Within DFT-PBEsol, a Se-for-Cl substitution (next to 3 Hf and 3 N) in a sheet of HfZrN2Cl2 (1 in 8) (remark: doubtful) is found to have a workfunction of 6.27 eV.
Within MACE-MPA-0 (machine-learned potential), a neutral Ag vacancy in RuNi2AgAl4 (P4/mmm) (32-atom cell, from the pure elements) is found to have a formation energy E_f of 0.05 eV.
Within DFT-r2SCAN, HfCoNiSi2 (C2/m) is found to have a N(E) within ~0.2 eV of EF of 0.677 states/eV per atom.
covellite copper(II) sulphide was studied in DFT-PBEsol, where its lattice constant a equals 3.755 Å, its lattice parameter c equals 16.23 Å, its D_calc equals 4.808 g/cc, its avg. NN distance rNN equals 2.183 Å and its shortest interatomic distance equals 2.106 Å. Measurements on it find a = 3.792, c = 16.34 Å (covellite, 298 K, X-ray diffraction) and a density of 4.6 g/cm³ (288 to 298 K).
Within DFT-r2SCAN, a trigonal Si2CGe(11-20) slab (P3m1) (3.4 Å film) is found to have an ionization energy of 4.66 eV.
orthorhombic K2MnTe2 (Ibam) was studied in DFT-PBE, where its maximum spin magnetic moment on a single atom equals 4.210 Bohr magnetons.
Within DFT-PBEsol, the (10-10) surface of InBi (P63/mmc) (3.6 Å film) is found to have an avg. NN distance rNN of 3.024 Å, a slab thickness d between the centres of the outermost atoms of 1.931 Å and a shortest interatomic distance of 3.024 Å.
a cubic PdAl(001) slab (P213) (9.8 Å film) was studied in SevenNet-l3i5 (machine-learned potential), where its surface formation energy equals 1.28 J m⁻².